With DFT (PBEsol), we obtain for tetragonal ordered Sn0.5Ge3.5C (No. 119) (-1% biaxial strain in the (100) plane) a mean atomic volume of 18.7 Å^3/atom.